First-principles data

clean (101̄0) surface of ruthenium, surface Ru atom (bonded to 10 Ru; 0.7 Å below the surface's top heavy atom; one of 8 alike)
functional: r2SCAN ΔSCF on r2SCAN+rVV10 geometries
core-level Ru 3d5/2 binding energy (from the Fermi level, calibrated to one measured line): 279.85 eV
core-level Ru 3d5/2 binding-energy shift (relative to the substrate's own line): -0.14 eV
initial-state part of the Ru 3d5/2 shift (relative to the substrate's own line): -0.03 eV
final-state (screening) part of the Ru 3d5/2 shift (relative to the substrate's own line): -0.11 eV

bare RuAl(110), surface Ru atom (bonded to 6 Al and 4 Ru, and to Ti and I of the adsorbate; 0.2 Å above the adsorbate-free surface's top heavy atom) beside intact adsorbed TiI4, coverage 1.00 per nm²
functional: RPBE ΔSCF on r2SCAN+rVV10 geometries
remark: its lab check passed, but had no case like this; partly dissociated, with a bond stretched by over 18%; its calibration, in a metal, may not carry over; at best metastable, as a reacted form is lower
core-level Ru 3d5/2 binding energy (from the Fermi level, calibrated to one measured line): 279.03 eV